DFT results

crystal  case  theory  remark  Arrhenius activation energy for molecular desorption (250 °C) [eV]  log10 of the first-order rate constant for molecular desorption in s⁻¹ at 150 °C  log10 of the first-order rate constant for molecular desorption in s⁻¹ at 250 °C
amorphous SiO2 with 4.1 OH per nm²  (cyclopentadienyl)tris(dimethylamido)hafnium adsorbed on a full inhibitor layer of butyl(dimethylamino)dimethylsilane (bound by SiMe2(nBu)(NMe2) + H* → SiC6H15* + C2H7N; 2.1 per nm²), 1.45 nm² cell  transition-state theory on HSE06-D3(BJ)//r²SCAN+rVV10  not checked against measurements; one patch of a glass that a learned potential made; the slab has a lower form; with estimated vibrations  0.72  10.5  12.2